DFT results

Q: What does r2SCAN+rVV10 give for one CO molecule in amorphous SiBCN with 8 at.% H (Si28B24N54C8H10 model) (most favorable site in one cell, center to nearest glass atom 2.71 Å before insertion, shortest contact after insertion 2.39 Å for C–H, no thermal motion) (remark: the glass is a bond-switching model; for the intact gas, which may also react with the glass)?
A: The ω_harm of the guest (highest mode, fixed host) is 2130 cm⁻¹, the harmonic vibrational frequency of the guest's 2nd highest mode with the glass atoms frozen is 220 cm⁻¹, the harmonic vibrational frequency of the guest's 3rd highest mode with the glass atoms frozen is 160 cm⁻¹, the 4th highest harmonic vibrational wavenumber of the guest in the rigid glass is 130 cm⁻¹, the 5th highest harmonic vibrational wavenumber of the guest in the rigid glass is 100 cm⁻¹ and the 6th highest harmonic vibrational wavenumber of the guest in the rigid glass is 80 cm⁻¹.

Q: What does PBEsol on r2SCAN+rVV10 geometries give for an MFM capacitor at V = 0 (film: Pca21 Hf0.5Zr0.5O2 (111), both electrodes: Ru (0001)) (6 cation planes thick, ordered alloy, hcp Ru strained to fit the film, abrupt single-domain model, polarization counted from cubic fluorite, with Al in place of all the outermost cations and 1/2 O removed for each outermost cation at its top interface, polarized toward the top interface) (remark: the same calculation in HSE06 missed its lab check)?
A: The n-type Schottky barrier with polarisation pointing away from the interface is 1.54 eV, the electron Schottky barrier height with polarization pointing toward the interface is 1.57 eV, the depth of the valence-band maximum below the electrode Fermi level (P away from the interface) is 2.51 eV and the Φp (P pointing toward the interface) is 2.48 eV.

Task: estimate the transition-state theory on r2SCAN+rVV10 result for a Mo self-adatom on Mo(110) with 25 at.% W in the outermost layer (remark: not checked against measurements; the added element's arrangement is assumed).
Answer: adatom hop rate per path along the easy diffusion direction at 25 °C 13 s⁻¹, adatom hop rate per path along the easy diffusion direction at 100 °C 2300 s⁻¹, adatom hop rate per path along the easy diffusion direction at 250 °C 830000 s⁻¹ and adatom hop rate per path along the easy diffusion direction at 400 °C 2.2e+07 s⁻¹

Task: estimate the RPBE on rescaled r2SCAN geometries result for a free-standing 2.99 nm thick (110) film of TiN (space group Fm-3m) (20 atomic layers) (remark: this method missed its lab check on elements' work functions).
Answer: work function 2.95 eV

Task: estimate the r2SCAN+rVV10//rev-vdW-DF2 result for scission of SiHCH3* into SiCH3* and H* on Si-terminated MnP-type RhSi(011) (cell axes ordered b < a < c) (remark: not checked against measurements).
Answer: ΔEr (each adsorbed species calculated separately) -0.01 eV

Q: What does PBEsol give for ZrO2 (polar orthorhombic Pca2₁) doped with Gd on 6.25% of the cation sublattice and charge-balanced by vacancies on 1.56% of O sites (0% biaxial strain relative to the polar phase's (001) plane, lowest-energy orientation for this phase, one Zr30Gd2O63 SQS cell) (remark: not checked against measurements)?
A: The energy difference from the polar Pca2_1 film, E − E_film(Pca2_1) is 0.0 meV per formula unit.

Task: estimate the rev-vdW-DF2 result for outward migration of nitrogen at the aluminum-terminated θ-CuAl2(001) surface (N overlayer of areal density 9.6 nm⁻² (7 atoms per cell), most weakly held atom rising from its optimal site 2.15 to 4.3 Å beneath the surface to its optimal site no more than 2.15 Å beneath it, remainder left adsorbed) (remark: not checked against measurements; the layer reconstructs the surface, and other reconstructions may be lower; a whole plane shifted sideways, so it may depend on the slab's size; metastable, as a structure with another adatom moved lies lower; a lower minimum on the inner side makes the barrier from there higher; the saddle leads to a state with another adatom moved).
Answer: Ea (overall, without ZPE) 1.20 eV, change in the energy barrier on including zero-point energy -0.03 eV and rate prefactor ν at 300 °C 9.4e+12 s⁻¹

Task: estimate the transition-state theory on r2SCAN+rVV10 result for the reaction MoO2Cl2 → MoOCl2* + O* at a full inhibitor layer of pyridine (bound by pyridine → C5H4N* + ½ H2; 4.7 per nm²) on clean (110) surface of tungsten (A = 1.48 nm², P = 10 Pa) (remark: not checked against measurements; from a constrained structure, not a true saddle; the adsorbed precursor is ionized, so this holds only at about one per cell; the inhibitors move aside, over an unknown barrier; the rate leaves out the wait in a deeper state, so may be far too fast; the top may be a constrained point on the way into the layer; with estimated vibrations).
Answer: Arrhenius activation energy at 400 °C, relative to the adsorbed state 0.29 eV, log10 of the attempt frequency for reaction from the adsorbed state in s⁻¹ at 400 °C 12.0, common logarithm of the forward reaction rate coefficient (per second, from the adsorbed state) at 400 °C 9.8 and log10(forward TOF / s⁻¹) at 400 °C, without the back reaction 3.8

Q: What does RPBE ΔSCF on r2SCAN+rVV10 geometries give for a C atom (bonded to H and 2 C, and to 2 Ru of the surface) of intact adsorbed 3-hexyne on H_fcc/Ru(0001) at θ_H = 1 (coverage 0.99 × 10¹⁴ cm⁻²) (remark: not checked against measurements; at best metastable, as a reacted form is lower; a bond of the surface opens)?
A: The core-level C 1s binding-energy shift (relative to C bonded to 2 C in gaseous hexyne, after adding the adsorbate-free surface's work function) is -0.70 eV.

Task: estimate the transition-state theory on optB88-vdW//r2SCAN+rVV10 result for the reaction [C4H6O2]H* + RuO4 → [C4H6O2]ORuO2(OH)* at a full inhibitor layer of butanoic acid (bound by nPrCOOH + OH* → C4H7O2* + H2O; 3.4 per nm²), less one molecule per cell, on amorphous SiO2 surface bearing 4.1 OH groups per nm² (A = 1.45 nm², P = 10 Pa) (remark: not checked against measurements; one patch of a glass that a learned potential made; the slab has a lower form; with estimated vibrations).
Answer: Arrhenius activation energy at 250 °C, relative to the adsorbed state 1.02 eV, common logarithm of the forward reaction rate coefficient (per second, from the adsorbed state) at 250 °C 2.4, log10 of the rate constant of the reverse reaction in s⁻¹ at 250 °C 0.8 and log10 of the reaction probability at 250 °C -9.4

Task: estimate the PBE0-D3(BJ) result for the gas-phase reaction Zn(NEt2)2 + NH3 → Zn(NH2)(NEt2) + HNEt2.
Answer: absolute value of the TS imaginary frequency 1329 cm⁻¹, N-H distance of the breaking bond at the TS 1.277 Å, Zn-N distance of the breaking bond at the TS 2.030 Å, N-H distance of the forming bond at the TS 1.342 Å and Zn-N distance of the forming bond at the TS 2.025 Å

Task: estimate the HSE06 on r2SCAN geometries result for an O atom (neighbours Ga at 1.84 Å (which has 3 O), Ga at 1.84 Å (4 O), In at 2.27 Å (5 O); 2.92 Å from the defect) at an O vacancy (charge +1; the missing O was bonded to 1 In, 2 Ga and 1 Zn; nearest metals Ga at 2.0 Å, In at 2.4 Å, Ga at 2.5 Å, Ga at 2.8 Å and Zn at 2.9 Å) in InGaZnO4 in the amorphous phase (remark: not checked against measurements; a learned potential made the glass; it may ionize in a larger cell; this form is never the stable one in HSE06).
Answer: ¹⁷O isotropic hfcc -63.0 MHz, ¹⁷O hyperfine coupling Axx (smallest-magnitude principal value) -52.4 MHz, ¹⁷O hyperfine tensor eigenvalue of second-largest magnitude -53.2 MHz and ¹⁷O hyperfine principal value (largest in magnitude) -83.4 MHz

Q: What does HSE06 (relaxed in HSE06) give for an interstitial O2 molecule in amorphous In-Ga-Zn oxide (In:Ga:Zn = 5:1:3) (at a site beside a void where it rests at charge -1 as a superoxide ion, with O bonded to In at 2.46 Å, and O bonded to Zn at 2.09 Å, Zn at 2.16 Å, Fermi level at the conduction band minimum, against O2 gas) (remark: a learned potential made the glass; not checked against measurements, and a related check on crystals missed; without dispersion; one site in one model)?
A: The formation energy of the defect in the -1 charge state is 0.44 eV and the formation energy of the defect in the -2 charge state is 0.13 eV.

Q: What does r2SCAN give for an O atom (bonded to 4 In at 2.12 to 2.47 Å) in In2O3 in the amorphous phase (melt-quench model no. 2, without defects) (remark: such values missed their lab check; a learned potential made the glass)?
A: The ¹⁷O quadrupole coupling C_Q (eQV_zz/h) is 3.00 MHz and the EFG asymmetry parameter η is 0.61.

Q: What does ωB97M-V//r2SCAN+rVV10 give for the reaction Hf(HCOO)* + F* + HCOOH(g) → Hf(HCOO)2* + HF(g) at a top Hf atom (originally bonded to already come out onto the surface, 6.3 Å from its site, and has 6 F) on fluorinated (-111) surface of monoclinic HfO2 with 18.3 F atoms per nm² (restructured surface, 1.31 nm² supercell) (remark: not checked against measurements; the surface has many rebuilt forms, and lower ones may exist; the surface is metastable, as it has a lower form)?
A: The reaction energy of the ligand's uptake is -0.77 eV.

Q: What does HSE06 on r2SCAN geometries give for an O atom (neighbours Ga at 1.85 Å (which has 4 O), Zn at 1.99 Å (4 O), In at 2.20 Å (5 O), In at 2.54 Å (4 O); 3.18 Å from the defect) at an O vacancy (charge +1; the missing O was bonded to 2 In and 2 Zn; nearest metals In at 1.9 Å, Zn at 2.2 Å, In at 2.3 Å, Zn at 2.6 Å and In at 3.4 Å) in amorphous oxide with a metal composition of In:Ga:Zn = 4:2:3 (remark: not checked against measurements; a learned potential made the glass; this form is never the stable one in HSE06)?
A: The ¹⁷O isotropic hfcc is -95.0 MHz, the ¹⁷O hyperfine coupling Axx (smallest-magnitude principal value) is -79.0 MHz, the ¹⁷O hyperfine tensor eigenvalue of second-largest magnitude is -80.0 MHz and the ¹⁷O hyperfine principal value (largest in magnitude) is -125 MHz.

Q: What does B2GP-PLYP-D3(BJ)//ωB97X-D3(BJ) give for dissociative electron capture by gaseous CH2ClI to give CH2Cl⁻ and atomic iodine (remark: not checked against measurements)?
A: The thermochemical threshold at 0 K is 1.48 eV.

Q: What does PBEsol give for a single Ru atom adsorbed on the Rh(111) surface at 1/4 ML I coverage (remark: the same calculation in r2SCAN+rVV10 missed its lab check on metal adatoms; the adatom is metastable, as it's lower once it enters or rearranges the surface; functionals disagree on its spin; the added element's arrangement is assumed)?
A: The adsorption energy referenced to the isolated gas-phase atom (negative if bound) is -5.547 eV.

Task: estimate the ωB97M-V/SMD//B3LYP-D4 result for the aqueous cleavage of the Si-O bond of Si(OSiH3)(OH)2-OSiH3 (a cluster model of SiO2) by HF (4 further explicit waters, etchant at 1 mol/L, associative path) (remark: this method missed its lab check).
Answer: electronic complexation energy (reactant complex minus separated reactants) -46.6 kJ/mol, ΔE_elec of TS1 (Si-F formation) vs. separated reactants -21.1 kJ/mol, relative electronic energy of the first intermediate (adduct, separated reactants = 0) -41.8 kJ/mol, ΔE_elec of the H-transfer transition state TS2 vs. separated reactants -34.8 kJ/mol, relative electronic energy of the second intermediate (adduct, separated reactants set to zero) -36.3 kJ/mol and electronic energy of the adduct (third intermediate) referenced to the infinitely separated reactants -34.8 kJ/mol

Q: What does a collision-limit estimate on CCSD(T)//PBE0-D3(BJ) give for the gas-phase reaction Mg(dmap)2 → Mg(dmap) + dmap (dmap: 1-dimethylamino-2-propoxo) (remark: not checked against measurements)?
A: The log₁₀ of the upper-bound high-pressure-limit rate coefficient in s⁻¹ at 200 °C is -34.7, the log₁₀ of the upper-bound high-pressure-limit rate coefficient in s⁻¹ at 300 °C is -24.8 and the log₁₀ of the upper-bound high-pressure-limit rate coefficient in s⁻¹ at 400 °C is -17.9.

Q: What does B2GP-PLYP-D3(BJ)//ωB97X-D3(BJ) give for the gas-phase dissociative ionization e⁻ + InCl2(OPh) → InCl2⁺ + OPh + 2 e⁻ (remark: not checked against measurements; spin-contaminated)?
A: The thermochemical threshold at 0 K is 10.55 eV.

Q: What does r2SCAN+rVV10 give for antipolar orthorhombic HfO2 (space group Pbca) with substitutional tin at 3.12% of cation sites and charge-uncompensated vacancies at 1.56% of O sites (zero stress, one Hf31SnO63 special quasirandom structure (SQS))?
A: The average AIM (Bader) charge of Sn is 1.47 e, the average AIM (Bader) charge of Hf is 2.73 e and the average AIM (Bader) charge of O is -1.36 e.

Task: estimate the scalar-relativistic r2SCAN result for an isolated Ga⁰–Br⁰ atom pair (most stable electronic state found).
Answer: energy of the next electron configuration found above the lowest at 0.45 Å separation 0.47 eV, energy of the next electron configuration found above the lowest at 0.5 Å separation 0.68 eV, energy of the next electron configuration found above the lowest at 0.6 Å separation 0.06 eV and energy of the next electron configuration found above the lowest at 0.7 Å separation 0.75 eV

Task: estimate the B2GP-PLYP-D3(BJ)//ωB97X-D3(BJ) result for dissociative electron attachment to gas-phase Y(NH2)2 forming NH2⁻ and Y(NH2) (remark: not checked against measurements).
Answer: thermochemical threshold at 0 K 3.00 eV